Calculated properties

| Crystal | Space group | System | Functional | Remark | Result |
|---|---|---|---|---|---|
| a-SiO2 (4.1 OH/nm²) | - | reaction O-[C3H9Si]* + Hf(NEtMe)4 → O-Hf(NEtMe)3* + [C3H9Si]NEtMe (Hf(NEtMe)4 = tetrakis(ethylmethylamido)hafnium) at a full inhibitor layer of (dimethylamino)trimethylsilane (bound by SiMe3(NMe2) + H* → SiC3H9* + C2H7N; 2.8 per nm²), lateral cell area: 1.45 nm² | ωB97M-V//r2SCAN+rVV10 | not checked against measurements; one patch of a glass that a learned potential made; the slab has a lower form | E(adsorbed products) − E(separated reactants) -0.45 eV; overall reaction energy, separated reactants to separated products -0.38 eV |
| splitting of chemisorbed Al(CH3)3F into adsorbed Al(CH3)3 and a fluorine adatom on Al-terminated RuAl(100) | - | - | rev-vdW-DF2 | this method missed its lab check | forward activation barrier from the adsorbed reactant 0.44 eV |
| Al3Sc | Pm-3m, no. 221 | Ar trapped at a vacancy of Al, Ar coordinated by 4 Sc and 8 Al, vacancy formation energy included, Ar referenced to Ar gas and removed Al to elemental Al | r2SCAN meta-GGA | not checked against measurements | energy of solution ΔE_sol (ZPE not included) 5.81 eV; heat of solution with zero-point correction 5.84 eV |
| 4H-SiC(0001) surface with one OH bonded to each topmost Si atom | - | surface O atom (bonded to H and Si, and to Al of the adsorbate; donating an H bond to O; 0.1 Å above the adsorbate-free surface's top heavy atom) beside intact adsorbed AlEt3, surface coverage 1.02 nm⁻² | HSE06 ΔSCF on r2SCAN+rVV10 geometries | its lab check passed, but had no case like this; an idealized termination | O 1s core-level binding energy (CLBE, from the surface's pre-adsorption vacuum level, aligned to one measured peak) 537.24 eV |
| interstitial H in amorphous InGaZnO4 of low density (4.75 g/cm³) | - | 168-atom sample no. 3 | HSE06 + transition-state theory with r2SCAN prefactors | a learned potential made the glass; the activation energy is too high, to judge by measurements | Arrhenius activation energy of the defect diffusivity (q = +1, 100–400 °C) 1.63 eV; log₁₀(D₀ / cm² s⁻¹) for charge state +1, 100–400 °C -1.4 |
| the reaction CHCHCHCH* → CHCHCHC* + H* on Si-terminated tetragonal MoSi2(112) | - | - | harmonic transition-state theory on r2SCAN+rVV10//rev-vdW-DF2 | the same calculation in rev-vdW-DF2 missed its lab check on barriers | log10(kf/s⁻¹) at 200 °C 4.1; log10(kf/s⁻¹) at 300 °C 5.8; log10(kf/s⁻¹) at 400 °C 6.9; log10(k_rev/s⁻¹) at 300 °C, per site at unit coverages 1.8 |
| amorphous In-Ga-Zn-O (In:Ga:Zn = 5:1:6) | - | Ga atom (bonded to 4 O; 3.91 Å from the defect) at an O vacancy holding two H (charge 0; as two H on metals; the missing O was bonded to 1 In and 3 Zn; nearest metals Zn at 1.9 Å, Zn at 1.9 Å, In at 2.1 Å, Zn at 2.2 Å and In at 3.6 Å) | HSE06 on r2SCAN geometries | such values missed their lab check; a learned potential made the glass | ⁷¹Ga QCC (C_Q) -21.3 MHz |
| lutetium-doped In2O3 (Ia-3) containing 9.5×10²⁰ cm⁻³ of substitutional Lu_In (3.12% of that sublattice) | - | neutral dopants periodically arranged on sites of symmetry 2 with 6-fold oxygen coordination, undoped lattice constants from r2SCAN, SOC omitted | r2SCAN meta-GGA | not checked against measurements; another form is close in energy, and other methods may prefer it | free-carrier-to-dopant ratio n_free/N_dop (carriers in host bands) 0.00 |
| reaction OCH2CF3(g) → CF3CH2(g) + O(g) | - | parent molecule: 2,2,2-trifluoroethoxyl radical | ωB97M-V//ωB97X-D3(BJ) | not checked against measurements | bond dissociation energy at 0 K 3.95 eV |
| H-terminated Si(100)-(2×1), one H per surface dimer atom | - | bis(ethylcyclopentadienyl)ruthenium adsorbed on a full inhibitor layer of butylphosphonic acid (bound by BuPO3H2 + H* → PC4H10O3* + H2; 5.1 per nm²), less one molecule per cell,, 10 Pa gas pressure, 1.18 nm² cell | transition-state theory on optB88-vdW//r2SCAN+rVV10 | not checked against measurements; with estimated vibrations | lg θeq for molecular adsorption at 250 °C, with no reactions considered -5.4 |
| substitutional Ga at a site 0.7 Å below the Ru(10-10) surface | - | - | rev-vdW-DF2 | this method missed its lab check on pure metals | formation energy of substitutional Ga at the Ru site relative to GaH3(g) − 3/2 H2(g) and Ru(s) -2.70 eV; ΔE_seg (this site minus the equivalent site at 4.6 Å depth) -1.24 eV |
| AlCl3 on an amorphous Ta2O5 film surface with [OH] = 4.7 nm⁻² | - | coverage 0.79 × 10¹⁴ cm⁻², molecular state | HSE06-D3//r2SCAN+rVV10 | not checked against measurements; partly dissociated, with a bond stretched by over 18%; one small patch, and a learned potential made the glass; counts from the monomer, though the vapour can be largely dimers; the surface is metastable, as it has a lower form | ΔE_ads (negative means binding) -2.81 eV |
| a-Al2O3 (7.2 OH/nm²) | - | reaction O-H* + GaMe3 → O-GaMe2* + CH4 (GaMe3 = trimethylgallium) at a full inhibitor layer of aniline (bound by aniline + OH* → C6H6N* + H2O; 4.5 per nm²), less one molecule per cell,, 10 Pa gas pressure, 1.11 nm² cell | transition-state theory on optB88-vdW//r2SCAN+rVV10 | not checked against measurements; a higher saddle may lie on the way; one patch of a glass that a learned potential made; the slab has a lower form; with estimated vibrations | log10(r_net / s⁻¹) per site at 150 °C, competing reactions neglected -7.3; log10(r_net / s⁻¹) per site at 250 °C, competing reactions neglected -6.5; log10(r_net / s⁻¹) per site at 350 °C, competing reactions neglected -6.0 |
| reactant complex of the gas-phase abstraction Rh(cod)Cp + CH3 → Rh(cyclo[CH2CH2CHCHCH2CHCHCH])Cp + CH4 | - | doublet; cod: 1,5-cyclooctadiene | ωB97X-D3(BJ) | - | C-H bond length (bond that breaks during the reaction) 1.10 Å; bond order (Mayer) of the C–H bond broken on going from reactants to products 0.93; C-H bond distance (bond that forms during the reaction) 2.97 Å; C-H Mayer bond order (bond formed by the reaction) 0.00 |
| reaction Ir(EtCp)(cod)(g) + 9/2 CH3CH2OH(g) → Ir(s) + 9/2 CH3CHO(g) + 15/2 C2H4(g) | - | cod: 1,5-cyclooctadiene | r2SCAN+rVV10//rev-vdW-DF2 | this method missed its lab check, putting depositions too far uphill | E_elec(products) − E_elec(reactants) 6.97 eV; Gibbs free energy of reaction at 200 °C and 1 bar partial pressure of each gas 0.53 eV; Gibbs free energy of reaction at 300 °C and 1 bar partial pressure of each gas -0.63 eV; Gibbs free energy of reaction at 400 °C and 1 bar partial pressure of each gas -1.78 eV |
| NbAs | I41md | free-standing 2.36 nm thick (001) film, 16 atomic layers, unlike faces with the top one Nb-terminated, 300 K, current along the less conductive in-plane <100> axis | RPBE on rescaled r2SCAN geometries | not checked against measurements | width-normalized ballistic conductance at ΔEF = -0.2 eV 10.4 G₀/nm; width-normalized ballistic conductance at ΔEF = -0.1 eV 8.36 G₀/nm; width-normalized ballistic conductance at ΔEF = +0.1 eV 5.52 G₀/nm; width-normalized ballistic conductance at ΔEF = +0.2 eV 5.10 G₀/nm |
| pair of neutral Mo and Hg atoms in vacuum | - | lowest-energy state found, classical scattering from the repulsive branch, Mo incident on Hg at rest, as a function of laboratory energy | scalar-relativistic r2SCAN | not checked against measurements | cross-section for nuclear stopping at an energy of 148 eV 356 eV Å²; cross-section for nuclear stopping at an energy of 444 eV 683 eV Å²; cross-section for nuclear stopping at an energy of 1478 eV 1330 eV Å²; cross-section for nuclear stopping at an energy of 4435 eV 2220 eV Å² |
| HfO2 film on the In-terminated InAs(001) substrate | - | In atom (bonded to 4 As at 2.64 to 2.66 Å; 6.6 Å into the InAs from the interface) in a stack | r2SCAN ΔSCF on HSE06 geometries | atoms' shifts narrowly missed their lab check; one small model of the interface | core-level shift (CLS) of In 3d from its mean binding energy at interior sites of the InAs 0.02 eV |
| F-43m 3C-SiC with 1.56% Al occupancy of the C site (7.6×10²⁰ cm⁻³) | - | neutral dopants in a periodic supercell, undoped r2SCAN lattice parameters, without SOC | TASK on r2SCAN geometries | not checked against measurements | aluminum character of the conduction band edge 1.4 %; spin splitting at the bottom of the conduction band (E_minority − E_majority) 0.014 eV |
| Mo(110) (clean surface) | - | reaction SiMe2(C2H4CF3)(NMe2) → C7H15F3NSi* + H* (by C-H scission; SiMe2(C2H4CF3)(NMe2) = (dimethylamino)dimethyl(3,3,3-trifluoropropyl)silane), lateral cell area: 1.12 nm² | r2SCAN+rVV10 | not checked against measurements | E(adsorbed products) − E(separated reactants) -2.33 eV |
| charge-compensated Al-doped tetragonal HfO2 (P42/nmc) with Al on 6.25% of cation sites and vacancies on 1.56% of O sites | - | in-plane cell vectors of the polar phase's (111) plane scaled by -3% biaxial strain, own orientation of lowest energy, one special quasi-random Hf30Al2O63 cell | DFT-LDA | not checked against measurements; the tetragonal cell is distorted, and is tetragonal only on average | short lattice constant of the pseudocubic cell 4.995 Å; intermediate pseudocubic lattice constant 5.037 Å; largest of the three pseudocubic cell lengths 5.139 Å |
| amorphous In-Ga-Zn-O (In:Ga:Zn = 1:3:6) | - | O atom (bonded to 1 In and 3 Zn; 3.36 Å from the defect) at an O vacancy holding one H (charge +1; as H on metal; the missing O was bonded to 2 In, 1 Ga and 1 Zn; nearest metals In at 1.8 Å, Zn at 2.2 Å, Ga at 2.2 Å, In at 2.5 Å and Zn at 3.4 Å) | r2SCAN meta-GGA | such values missed their lab check; a learned potential made the glass; includes a lasting rearrangement of the glass | ¹⁷O quadrupole coupling constant (C_Q) -1.92 MHz; EFG asymmetry parameter η 0.82 |
| H⁺ dissociation from aqueous [Ce(SO4)2(H2O)6]⁻ to form [Ce(SO4)2(OH)(H2O)5]²⁻ | - | ligand, in any protonation state: sulfate | LC-ωPBE-D3(BJ)/SMD//B3LYP-D4 with no outer waters and a literature proton hydration energy | the same calculation in ωB97M-V/SMD missed its lab check; the method's mean absolute error on like measurements is 4.1 log units | acid ionization constant (pK_a) at 25 °C 15.8 |
| amorphous Ga-Zn mixed oxide with a molar Ga-to-Zn ratio of 2:1 | - | H atom (neighbours Ga at 1.65 Å (which has 4 O), Ga at 1.79 Å (4 O); nearest O at 2.47 and 2.49 Å) at an O vacancy holding one H (charge 0; as H on metal; the missing O was bonded to 3 Ga; nearest metals Ga at 1.7 Å, Ga at 1.7 Å, Ga at 2.0 Å, Ga at 3.3 Å and Zn at 3.4 Å) | HSE06 on r2SCAN geometries | a learned potential made the glass; this form is never the stable one in HSE06 | s-like net spin within the atom's PAW radius 0.031 electrons |
| attack of HF(aq) that breaks the Si–N bond of Si(NH2)F2-NH2 (a cluster representing silicon nitride) | - | associative pathway, 3 additional explicit waters, etchant concentration 1 mol/L | LC-ωPBE-D3(BJ)/SMD//B3LYP-D4 | this method missed its lab check | ΔG(INT3, adduct) vs. separated reactants at 25 °C -56.3 kJ/mol; relative Gibbs energy of TS4 (Si-F bond forming, 25 °C, separated reactants = 0) -23.0 kJ/mol; Gibbs free energy of the fourth intermediate (adduct) relative to the separated reactants at 25 °C -110.9 kJ/mol; Gibbs free energy of the fifth transition state (Si–N bond cleavage) relative to the separated reactants at 25 °C -52.7 kJ/mol; Gibbs free energy change from the separated reactants to the product complex at 25 °C -73.9 kJ/mol |
| GaN(10-10) with one NH2 on each surface Ga atom and one H on each surface N atom | - | surface N atom (bonded to 2 H and Ga, and to Hf of the adsorbate; 0.1 Å above the adsorbate-free surface's top heavy atom) beside the adsorbed product of the step N-H* + HfCl4 → N-HfCl3* + HCl, surface coverage 1.01 nm⁻² | PBEsol ΔSCF on r2SCAN+rVV10 geometries | its lab check passed, but had no case like this; the product may have lower forms | N 1s core-level binding energy (CLBE, from the surface's pre-adsorption vacuum level, aligned to one measured peak) 402.95 eV; N 1s relative binding energy (substrate line set to zero) 1.72 eV |
| Nb_Mo point defect in suspended monolayer 2H-MoTe2 | - | - | HSE06 hybrid DFT | such sites, shapes and spins missed their lab check | N_↑ − N_↓ (q = +1) 0.0 Bohr magnetons; shortest Nb–Te interatomic distance at charge +1 2.72 Å; Bader charge of the Nb atom in charge state +1 1.19 e; N_↑ − N_↓ (q = 0) 1 Bohr magnetons; shortest Nb–Te interatomic distance at charge 0 2.74 Å; Bader charge of the Nb atom in charge state 0 1.20 e |
| tantalum at the coincidence-lattice interface of copper (111) with the nitrogen-terminated (111) face of TiN | - | Γ = 1/0.66 atoms/nm², 4:3 interface supercell, twisted by 30°, TiN lattice strained -2.4% and -2.4% | DFT (PBEsol) | the same calculation in r2SCAN missed its lab check; an idealized interface, with no sites tried inside the TiN; the two sides sheared, so it depends on the coverage | Δ(2γ_int) per solute atom in the Rice-Wang model, solute on the TiN fracture surface (negative = embrittling) -1.18 eV |
| Ti segregant at the Ta-terminated Mo(110)/WC-type TaN(0001) coincidence interface | - | Γ = 1/1.05 atoms/nm², 15:14 interface supercell, twisted by 0.4°, TaN lattice strained 1.4% and -0.7% | r2SCAN meta-GGA | this method missed its lab check; an idealized interface, with no sites tried inside the TaN; the host has moments that may be an artifact | Δ(2γ_int) per solute atom in the Rice-Wang model, solute on the TaN fracture surface (negative = embrittling) 0.38 eV; change in interfacial work of separation ΔW_sep per area, solute on the TaN side after fracture 0.06 J/m² |
| gaseous butylamine (BuNH2) | - | C atom (bonded to 2 H and 2 C; C-C 1.52 Å), free gas-phase molecule | HSE06 ΔSCF on r2SCAN+rVV10 geometries | - | carbon 1s ionisation energy referred to the vacuum level and calibrated against one measured line 290.61 eV; C 1s XPS peak shift in binding energy, referenced to C with 4 bonded H neighbours in CH4 vapour -0.23 eV |
| gaseous SiMe(SiH3) | - | name: methyl(silyl)silicon | ωB97M-V without VV10//ωB97X-D3(BJ) | - | electric dipole moment 1.09 D |
| amorphous In-Ga-Zn-O (In:Ga:Zn = 3:1:2) | - | Ga atom (bonded to 4 O; 2.68 Å from the defect) at an O vacancy holding two H (charge +2; as one H on metal and a hydroxyl; the missing O was bonded to 4 In; nearest metals In at 2.0 Å, In at 2.2 Å, In at 2.3 Å, In at 2.5 Å and Ga at 3.5 Å) | r2SCAN meta-GGA | such values missed their lab check; a learned potential made the glass; includes a lasting rearrangement of the glass | ⁷¹Ga QCC (C_Q) -14.6 MHz; EFG asymmetry parameter η 0.50 |